Calculated properties

Calculations on Ruddlesden–Popper K<sub>2</sub>La<sub>2</sub>O<sub>10</sub>Ti<sub>3</sub> with DFT-r2SCAN yield a mean atomic volume of 13.2 A^3/atom.
Calculations on N<sub>4</sub>Si<sub>2</sub>W in P6<sub>3</sub>/mmc, #194 with DFT-r2SCAN yield a mean atomic volume of 10.5 A^3/atom.
Calculations on Al<sub>28</sub>MgO<sub>42</sub> in R3, #146 with DFT-r2SCAN yield a mean atomic volume of 9.0 A^3/atom.
With r2SCAN+rVV10, we obtain for Pb3Mg2Se5 in R-3m a mean atomic volume of 25.5 A^3/atom.
With r2SCAN+rVV10, we obtain for Ac<sub>6</sub>I<sub>10</sub>Pt in P-1, #2 a mean atomic volume of 45.8 A^3/atom.
Calculations on Si<sub>6</sub>Te<sub>2</sub>Ti<sub>11</sub> in Cmce, #64 with DFT-r2SCAN yield a mean atomic volume of 16.3 A^3/atom.
With DFT-r2SCAN, we obtain for CuV(PO4)2 in P21/m a mean atomic volume of 11.2 A^3/atom.
With DFT-r2SCAN, we obtain for Pt<sub>2</sub>Zn in Pnma, #62 a mean atomic volume of 14.6 A^3/atom.